DFT results

argon–tin neutral-atom pair in isolation, lowest electronic state found, positive if the Sn end is positive / scalar-relativistic r2SCAN / μ at 0.25 Å separation: 2.64 D / μ at 0.3 Å separation: 2.96 D / μ at 0.35 Å separation: -3.88 D / μ at 0.4 Å separation: -4.21 D / μ at 0.45 Å separation: -3.27 D / μ at 0.5 Å separation: -3.61 D
amorphous In-Ga-Zn oxide (In:Ga:Zn = 4:1:1), Ga atom (bonded to 5 O at 1.86 to 2.13 Å) (the higher in coupling of 2 such), defect-free, quenched sample 4 / r2SCAN with semicore states (remark: such values missed their lab check; a learned potential made the glass; the sign means little, as η is near 1) / C_Q (e²qQ/h) of ⁷¹Ga: 9.5 MHz
reaction Ni(tmeda)Cl2* + Al* → Ni(tmeda)Cl* + AlCl* on Al/Ni-terminated NiAl(110), tmeda: tetramethylethylenediamine / r2SCAN+rVV10//rev-vdW-DF2 (remark: the same calculation in rev-vdW-DF2 missed its lab check) / activation energy relative to the separately adsorbed reactants: 0.27 eV
Σ99 (771)[1-10] symmetric tilt grain boundary in fcc Rh / DFT-r2SCAN (remark: this method missed its lab check; a lower structure may exist) / grain boundary energy per unit area: 1.15 J/m² / interfacial excess volume per unit area: 0.15 angstrom
H abstraction from N₂H₄* to give NH₂NH* and H* on Mo(110) bearing 1.1 PhEt per nm², 1.75 nm² cell, PhEt: ethylbenzene / harmonic transition-state theory on rev-vdW-DF2 (remark: this method missed its lab check on clean surfaces' barriers) / log10 of the forward rate coefficient in s⁻¹ at 200 °C: 9.1 / log10 of the forward rate coefficient in s⁻¹ at 300 °C: 9.8 / log10 of the forward rate coefficient in s⁻¹ at 400 °C: 10.2 / base-10 logarithm of the per-site reverse rate constant in s⁻¹ at 300 °C and unit coverages: -2.3
clean Si(001)-2×1, reaction SiH2(g) → SiH2* (addition to dangling bonds; the Si atom bridges the two sites) at the two atoms of one dimer (bare Si and bare Si), 2.36 nm² cell / RPBE//r2SCAN+rVV10 (remark: not checked against measurements; a structure isn't fully relaxed) / overall reaction energy, from the separated reactants to the product: -2.97 eV
methylated a-SiO₂ (SiOCH model) with 2.8 Si-CH₃ and 1.4 OH per nm², dicarbonyl(cyclopentadienyl)(ethyl)ruthenium adsorbed on a full inhibitor layer of acetic acid (bound by AcOH + OH* → C2H3O2* + H2O; 0.7 per nm²), 1.45 nm² cell / ωB97M-V//r2SCAN+rVV10 (remark: not checked against measurements; one patch of a glass that a learned potential made; the slab may have a lower form) / non-dissociative adsorption energy (negative if bound): -0.63 eV
gas-phase reaction WCp2H2 + NH3 → WCpH2(NH2) + CpH / ωB97M(2)//PBE0-D3(BJ) (remark: not checked against measurements; the saddle lies below the separated products; the barrier from the reactants' complex may be much higher) / one-step activation enthalpy at 298 K relative to the separated reactants: 197.7 kJ/mol
Ag in Fm3̄m, #225, free-standing 4.98 nm thick (111) film, 21 atomic layers, 300 K, current along [10-1] / RPBE on rescaled r2SCAN geometries (remark: not checked against measurements) / ballistic conductance per unit width for a Fermi level shift of -0.2 eV: 55.0 G₀/nm / ballistic conductance per unit width for a Fermi level shift of -0.1 eV: 55.6 G₀/nm / ballistic conductance per unit width for a Fermi level shift of +0.1 eV: 56.4 G₀/nm / ballistic conductance per unit width for a Fermi level shift of +0.2 eV: 56.9 G₀/nm
(0001) face of graphite, one impact of a neutral 42 eV Ar atom, incident along the normal, on a line that passes 0.08 Å from C at the top and 1.36 Å from C at the top, slab at 0 K, at the moment of the greatest force on the projectile / r2SCAN molecular dynamics (remark: one trajectory, not a mean) / F_projectile: 42.8 eV/Å / projectile distance to the closest carbon atom: 1.31 angstrom / depth of the projectile relative to the highest host atom (positive below, negative above): -0.98 angstrom / kinetic energy (KE) of the impinging particle: 14.13 eV
amorphous Si₃N₄ with 4.3×10¹⁴ cm⁻² NH₂ and 4.3×10¹⁴ cm⁻² NH, tetrakis(dimethylamido)hafnium adsorbed on a full inhibitor layer of CF3COOH (bound by CF3COOH + NH2* → C2O2F3* + NH3; 3.4 per nm²), less one molecule per cell,, 1.16 nm² cell / transition-state theory on r2SCAN+rVV10 (remark: not checked against measurements; one patch of a glass that a learned potential made; the slab has a lower form; with estimated vibrations) / Arrhenius activation energy of molecular desorption at 250 °C: 0.69 eV / log10 of the frequency factor for molecular desorption in s⁻¹ at 250 °C: 19.1 / log10 of the rate coefficient for molecular desorption in s⁻¹ at 150 °C: 10.9 / log10 of the rate coefficient for molecular desorption in s⁻¹ at 250 °C: 12.5
the gas-phase dissociation TiMeF → TiF + CH3 / ωB97M-V//ωB97X-D3(BJ) (remark: not checked against measurements) / BDE at 0 K: 2.76 eV
monoclinic HfO₂(1̄11) hydroxylated to 2.3 bridged and 2.3 terminal OH groups/nm², O atom (in C9H17HfN2O3; bonded to 2 O) of the adsorbed product of the step O-Hf(C5H5)(NMe2)2* + O3 → O-Hf(NMe2)2(C5H5O3)* (earlier: HfCp(NMe2)3 binds at O-H and loses NMe2 as HNMe2), coverage 0.76 per nm² / r2SCAN+rVV10 (remark: the product may have lower forms) / bonded O–O distance: 1.44 angstrom / z coordinate relative to the highest non-hydrogen atom of the slab without adsorbate: 4.8 angstrom
amorphous multicomponent oxide with In, Ga and Zn cations in a mole ratio of 1:1:4, O atom (neighbours Ga at 1.81 Å (which has 3 O), Zn at 2.02 Å (5 O), In at 2.14 Å (5 O); 2.98 Å from the defect) at an O vacancy (charge +1; the missing O was bonded to 2 Ga and 1 Zn; nearest metals Ga at 1.6 Å, Zn at 1.8 Å, Ga at 2.0 Å, Ga at 3.3 Å and Ga at 3.4 Å) / DFT-r2SCAN (remark: not checked against measurements; a learned potential made the glass; it may ionize in a larger cell; this form is never the stable one in HSE06) / ¹⁷O Fermi contact term: -32.4 MHz / smallest-magnitude principal component of the oxygen-17 hyperfine interaction: -20.9 MHz / ¹⁷O hyperfine coupling Ayy (intermediate-magnitude principal value): -21.0 MHz / largest-magnitude principal value of the ¹⁷O hyperfine tensor: -55.2 MHz
AlN(101̄0) surface carrying 4.3 adsorbed chlorine atoms per nm², with no adsorbates beforehand, 0.93 nm² cell / r2SCAN+rVV10 (remark: a rebuilt layer, which a real surface needn't reach; from a provisional projection) / bond-averaged Cl-Al ICOHP for added Cl atoms with Al coordination number 1: -7.45 eV / ICOBI bond index of the Cl–Al bonds, averaged over added Cl with Al coordination number 1: 0.87
loss of H⁺ from [Pd(NO₃)(H₂O)₃]⁺ to give [Pd(NO₃)(OH)(H₂O)₂] in water, ligand, in any protonation state: nitrate / LC-ωPBE-D3(BJ)/SMD//B3LYP-D4 with no outer waters and a literature proton hydration energy (remark: the same calculation in ωB97M-V/SMD missed its lab check; the method's mean absolute error on like measurements is 4.1 log units) / pK_a at 25 °C: 2.9
a-HfO₂ on monolayer WSe₂, W atom (bonded to 5 Se at 2.47 to 2.55 Å; 2.6 Å from the defect's centre; 3.0 Å into the monolayer WSe2 from the interface) at a Se vacancy (charge -2; 1.6 Å into the monolayer WSe2 from the interface) in a stack / r2SCAN ΔSCF on HSE06+D3(BJ) geometries (remark: atoms' shifts narrowly missed their lab check; one small model of the interface) / W 4f core-level shift (CLS) referenced to the same atom in the defect-free cell: -1.32 eV
gas-phase electron-impact dissociative ionization e + TaO(NH₂)₃ → Ta(NH₂)₃⁺ + O + 2e / B2GP-PLYP-D3(BJ)//ωB97X-D3(BJ) (remark: not checked against measurements) / Eth (thermochemical, 0 K): 14.10 eV
amorphous multicomponent oxide with In, Ga and Zn cations in a mole ratio of 1:2:1, O atom (bonded to 1 In and 2 Ga; 2.49 Å from the defect) at an O vacancy holding one H (charge -1; as H on metal; the missing O was bonded to 1 In, 2 Ga and 1 Zn; nearest metals Ga at 1.8 Å, In at 2.0 Å, In at 2.2 Å, Zn at 2.5 Å and In at 3.2 Å) / HSE06 on r2SCAN geometries (remark: such values missed their lab check; a learned potential made the glass; the structure isn't a minimum in HSE06; metals trap two of the electrons, and in HSE06 such forms are almost never as stable as charge +1) / ¹⁷O C_Q: 5.42 MHz
CH₃Cl adsorbed on the Si-terminated CoSi₂(111) surface / rev-vdW-DF2 (remark: this method missed its lab check) / ΔE_ads (negative for stable adsorption): -0.29 eV / E_f [CH₄(g)/HCl(g)/H₂(g) reference]: 0.56 eV
the third transition state in the aqueous cleavage of the Si-N bond of Si(NH2)2(OH)-NHSiH3 (a cluster model of silicon nitride) by water (helped by F⁻), 3 further explicit waters, etchant at 1 mol/L, associative path; at this point: H transfer / ωB97M-V/SMD//B3LYP-D4 / Si–N(leaving group) Wiberg bond index: 0.51 / charge of the central Si in Knizia's intrinsic atomic orbital scheme: 1.77 e / partial charge on the leaving nitrogen from intrinsic atomic orbital analysis: -1.04 e
A-La₂O₃, oxygen–lanthanum divacancy, charge -2, spin 1/2, on the O site with 4 La at a mean 2.39 Å, about Cs symmetry, nucleus: La with 7 O at 2.35 to 2.71 Å, 3.95 Å from the atom with the most spin, mean of 2 alike / DFT-HSE06 / Voronoi atomic spin population ρ: 0.001 electrons
lutetium-doped Hf₀.₅Zr₀.₅O₂ in the polar Pca2_1 phase, Lu on 12.5% of cation sites with compensating V_O on 3.12% of O sites, stress-free, one quasi-random Hf14Zr14Lu4O62 cell / DFT-r2SCAN (remark: not checked against measurements) / a-axis lattice constant: 5.260 angstrom / unit-cell parameter b: 5.079 angstrom / unit-cell edge c: 5.126 angstrom
gas-phase dissociation GeMe3Et → GeMe3 + C2H5 / B2GP-PLYP-D3(BJ)//ωB97X-D3(BJ) (remark: not checked against measurements) / BDE at 0 K: 3.25 eV